Task: estimate the HSE06 result for Pb₄S₂Se₃Zn [R3̄m].
Answer: mass density 7.639 g/cm³, average distance from each atom to its closest neighbor 2.917 Å, a-axis lattice constant 4.178 Å, c-axis lattice parameter 51.56 Å and mean Zn-site bond distance (CN = 6) 2.772 Å